{"compound": "low-density a-InGaZnO4 (ρ = 4.75 g/cm³)", "system": "O atom (bonded to 1 In and 2 Ga; 2.58 Å from the defect) at an O vacancy holding two H (charge 0; as two H on metals; the missing O was bonded to 2 In, 1 Ga and 1 Zn; nearest metals In at 2.0 Å, Ga at 2.3 Å, In at 2.5 Å, Zn at 2.5 Å and Zn at 3.4 Å)", "method": "LAK on r²SCAN geometries", "remark": "such values missed their lab check; a learned potential made the glass", "nuclear quadrupole coupling constant C_Q of ¹⁷O [MHz]": -5.50}
{"compound": "amorphous In-Ga oxide (In:Ga = 3:1)", "system": "O atom (of a hydroxyl; neighbours In at 2.12 Å (which has 5 O), In at 2.28 Å (6 O), In at 2.30 Å (6 O); H at 0.987 Å; 0.99 Å from the defect) at interstitial H (charge +1; as a hydroxyl; nearest metals In at 2.4 Å, Ga at 2.7 Å, In at 2.7 Å, In at 2.8 Å and In at 2.9 Å)", "method": "HSE06 on r²SCAN geometries", "remark": "such values missed their lab check; a learned potential made the glass", "nuclear quadrupole coupling constant C_Q of ¹⁷O [MHz]": -4.33, "quadrupole asymmetry parameter η": 0.29}
{"compound": "amorphous In-Ga-Zn oxide (In:Ga:Zn = 1:4:1)", "system": "O atom (bonded to 2 Ga and 1 Zn; 3.55 Å from the defect) at an O vacancy holding one H (charge -1; as H on metal; the missing O was bonded to 3 Ga; nearest metals Ga at 1.8 Å, Ga at 2.2 Å, Ga at 2.4 Å, Ga at 2.8 Å and Zn at 3.2 Å)", "method": "r²SCAN", "remark": "such values missed their lab check; a learned potential made the glass; it may ionize in a larger cell; metals trap two of the electrons, and in HSE06 such forms are almost never as stable as charge +1", "nuclear quadrupole coupling constant C_Q of ¹⁷O [MHz]": 5.16, "quadrupole asymmetry parameter η": 0.46}
{"compound": "amorphous In-Ga-Zn-O (In:Ga:Zn = 2:1:1)", "system": "O atom (bonded to 2 In and 1 Ga at 1.91 to 2.15 Å), defect-free, quenched sample 4", "method": "r²SCAN with semicore states", "remark": "such values missed their lab check; a learned potential made the glass", "nuclear quadrupole coupling constant C_Q of ¹⁷O [MHz]": 5.89}
{"compound": "amorphous In-Ga-Zn-O (In:Ga:Zn = 5:1:6)", "system": "O atom (bonded to 2 In and 2 Zn; 3.36 Å from the defect) at an O vacancy (charge +2; the missing O was bonded to 1 In and 3 Zn; nearest metals Zn at 1.8 Å, Zn at 2.4 Å, Zn at 2.5 Å, Zn at 2.9 Å and In at 3.2 Å)", "method": "r²SCAN", "remark": "such values missed their lab check; a learned potential made the glass", "nuclear quadrupole coupling constant C_Q of ¹⁷O [MHz]": 1.91, "quadrupole asymmetry parameter η": 0.81}
{"compound": "amorphous In-Ga-Zn-O (In:Ga:Zn = 5:1:3)", "system": "O atom (bonded to 1 In and 3 Zn; 3.77 Å from the defect) at an O vacancy holding one H (charge -1; as H on metal; the missing O was bonded to 2 In, 1 Ga and 1 Zn; nearest metals Ga at 2.0 Å, In at 2.2 Å, In at 2.2 Å, Zn at 2.3 Å and In at 3.4 Å)", "method": "HSE06 on r²SCAN geometries", "remark": "such values missed their lab check; a learned potential made the glass; it may ionize in a larger cell; metals trap two of the electrons, and in HSE06 such forms are almost never as stable as charge +1", "nuclear quadrupole coupling constant C_Q of ¹⁷O [MHz]": 3.10}
{"compound": "amorphous In-Ga-Zn-O (In:Ga:Zn = 4:1:1)", "system": "O atom (bonded to 3 In and 1 Zn; to 2 In and 1 Zn without the defect; 3.24 Å from the defect) at interstitial H (charge +1; as a hydroxyl; nearest metals Zn at 2.3 Å, In at 2.6 Å, Ga at 2.7 Å, In at 2.7 Å and In at 2.9 Å)", "method": "LAK on r²SCAN geometries", "remark": "such values missed their lab check; a learned potential made the glass; includes a lasting rearrangement of the glass", "nuclear quadrupole coupling constant C_Q of ¹⁷O [MHz]": 1.34}